ScIn₄N₅, (100) surface slab, approx. thickness: 7 Å, orientation: {310} (parent cubic basis), substitution: Al for outermost In / hybrid DFT (HSE06) / electron affinity χ: 4.31 eV
Ba₄IrCuZn₂ (112̄0) (No. 187), 11.1 Å thick / hybrid DFT (HSE06) (remark: doubtful: it includes the strain energy of another functional's geometry) / specific surface energy: 0.47 J/m²
SrZn, (001) surface slab, around 12 angstroms thick, outermost zinc swapped out for mercury / DFT (r2SCAN) / electronic density of states near the Fermi level (within about 0.2 eV): 0.847 states/eV per atom
MgNiIn₅ (No. 123), neutral vacancy on the Ni sublattice, cell size N_atoms = 28 / hybrid DFT (HSE06) / electronic density of states near the Fermi level (within about 0.4 eV): 0.357 states/eV per atom
phi-AgIn2 (I4/mcm), Ti substituting for In, 1 in 16 / hybrid DFT (HSE06) (remark: doubtful: the cell isn't fully relaxed) / substitution energy E_sub: 0.65 eV
MgIn₆Sn₂ (No. 164) / mTASK (remark: doubtful) / electronic density of states near the Fermi level (within about 0.2 eV): 0.345 states/eV per atom
LaNiCu₂ (No. 160), neutral vacancy on the Cu sublattice (6-fold site), 32-atom cell, chemical potentials of the pure elements / DFT (r2SCAN) / defect formation enthalpy ΔHf: 1.44 eV
Hf3GaC (Cmcm), Mn substituting for Hf (14-fold site), 8.33% Mn / DFT-PBEsol (remark: doubtful) / electronic density of states near the Fermi level (within about 0.4 eV): 0.626 states/eV per atom / total magnetization of the cell: 2.297 Bohr magnetons / maximum spin magnetic moment on a single atom: 2.376 Bohr magnetons
MgSc6Ir5 (C2/m), Pt substituting for Ir (site 1 of 3), 1 in 10 / DFT (r2SCAN) / cell parameter a: 7.934 Å / unit cell dimension b: 13.88 Å / c lattice constant: 4.616 Å / mean distance between the dopant and its 14 nearest neighbours: 3.016 Å / relative change in mean atomic volume: 0.539 %
Ti₃NiGe₂Si₂ (No. 6), Mn incorporated on the Ni sublattice, site fraction 1/4 / DFT-PBEsol / substitution energy E_sub: 0.52 eV
Sn₂PtS₆, neutral vacancy on the S sublattice (next to 1 Pt and 2 Sn) in a sheet, cell size N_atoms = 27 / HSE12 (remark: doubtful) / VBM depth below vacuum: 6.47 eV
IrNiAg5 (Cm) / hybrid DFT (HSE06) / E_f: 0.34 eV atom⁻¹
ZrAuGe₂ (No. 129) / DFT (r2SCAN) (remark: doubtful: it includes the strain energy of another functional's geometry) / E_f: -0.43 eV atom⁻¹
La₂Ag₃CuAl₄ (No. 21), Ba incorporated on the La sublattice, site fraction 1/6 / r2SCAN+SOC (remark: doubtful: it includes the strain energy of another functional's geometry) / substitution energy E_sub: 1.11 eV
Sr₂ZnNAs (100) (No. 11), 6.5 Å thick / hybrid DFT (HSE06) / electron affinity χ: 1.61 eV
NiAsS (Pca21), (100) surface, 11.2 Å film / hybrid DFT (HSE06) / electronic density of states near the Fermi level (within about 0.2 eV): 0.235 states/eV per atom
Mg₂RuSn (No. 194) / DFT (r2SCAN) / electronic density of states near the Fermi level (within about 0.2 eV): 0.565 states/eV per atom
D03 Fe₃Ga (No. 225), Si incorporated on the Fe sublattice (next to 8 Fe), 8.33% Si doping / AM05 / electronic density of states near the Fermi level (within about 0.4 eV): 1.073 states/eV per atom / spin polarization near the Fermi level: -20.34 % / total magnetization of the cell: 18.49 Bohr magnetons / maximum spin magnetic moment on a single atom: 2.485 Bohr magnetons
rhombohedral chromic chloride, two-dimensional structure, 1L / r2SCAN+rVV10 / maximum spin magnetic moment on a single atom: 2.955 Bohr magnetons
Ru₈GeSi₇ (No. 123), neutral vacancy on the Si sublattice (site 4 of 5), 32-atom cell, chemical potentials of the pure elements / PET-OMat-S (machine-learned potential) / defect formation enthalpy ΔHf: 1.56 eV
Nb₂Ti₃C₅ (100) (No. 12), 17.8 Å thick / HISS / theoretical band gap: 0.00 eV
NbMo₂ (110) (No. 139), 11.2 Å thick / hybrid DFT (HSE06) (remark: doubtful: it includes the strain energy of another functional's geometry) / specific surface energy: 3.08 J/m²
Co₂PdNi₆ (001) (No. 12), 7.1 Å thick / hybrid DFT (HSE06) / theoretical band gap: 0.00 eV
ZrVSb, (100) surface slab, ~8 Å thick, indexed on the ordered crystal's axes, outermost Sb replaced by As / DFT (r2SCAN) (remark: doubtful: the cells may be in different spin or electronic states, so their differences needn't come from the stated change) / electronic density of states near the Fermi level (within about 0.2 eV): 0.549 states/eV per atom
BaMg₄Ge₃ (No. 123), neutral vacancy on the Ge sublattice (8-fold site), 32-atom cell, chemical potentials of the pure elements / optB88-vdW (remark: doubtful: it includes the strain energy of another functional's geometry) / defect formation enthalpy ΔHf: 2.14 eV
NbCr₂W₂ (No. 8) / DFT-PBEsol / electronic density of states near the Fermi level (within about 0.4 eV): 0.580 states/eV per atom / excess enthalpy over a mechanical mixture of C2/m Cr₃W₂ and C2/m Nb₃W₂: 22.39 meV atom⁻¹
Pb₄SnS₃Se₂ (No. 44) / revTPSS (remark: doubtful: it includes the strain energy of another functional's geometry) / E_f: -0.54 eV atom⁻¹
Sn₅Te₇ (No. 164), Sb incorporated on the Sn sublattice (site 2 of 3), site fraction 1/15 / hybrid DFT (HSE06) (remark: doubtful: it includes the strain energy of another functional's geometry) / substitution energy E_sub: 0.26 eV
CdSe (Fm-3m), Er substituting for Cd, 1 in 16 / DFT (r2SCAN) (remark: doubtful) / electronic density of states near the Fermi level (within about 0.4 eV): 0.168 states/eV per atom / spin polarization near the Fermi level: -77.55 %
Sc₄InAlN₆ (No. 10), Cd incorporated on the Al sublattice, site fraction 1/4 / SG4 (remark: doubtful: it includes the strain energy of another functional's geometry) / substitution energy E_sub: 4.23 eV
In₃Ga₂As₂Sb₃ (112̄0) (No. 160), 8.8 Å thick / SOGGA / VBM depth below vacuum: 4.64 eV
Cu₄In₂SnSb (No. 6) / MACE-MPA-0 (machine-learned potential) / E_f: 0.04 eV atom⁻¹